## Hf2Sn2Se3S5 (space group Cm)
PET-OMAD-S+D3(BJ) (machine-learned potential) results
volume: 21.9 Å³ per atom

## TaVO5(010) (space group P21/m, monoclinic), 5.6 Å thick film
PBEsol results
mean distance to the nearest neighbour: 1.770 Å
distance between the film's outermost nuclei: 5.481 Å
shortest distance between two atoms: 1.575 Å